DFT results

formula, case, functional, remark, result
a free-standing (100) film of 3 cation layers cut from antipolar orthorhombic (Pbca) HfO2, "indexed on a 10.0 × 5.2 × 5.0 Å cell, bare", r2SCAN+rVV10, not checked against measurements, "relative energy of the parent bulk polymorph, referenced to bulk monoclinic P21/c 24.0 meV per cation"
the reaction MoO2(NH)Br* → MoO2Br* + NH* on Mo/N-terminated β-Mo2N(001), -, optB88-vdW//rev-vdW-DF2, the same calculation in rev-vdW-DF2 missed its lab check; the program warned about an electronic state, transition-state energy relative to the adsorbed reactant 1.12 eV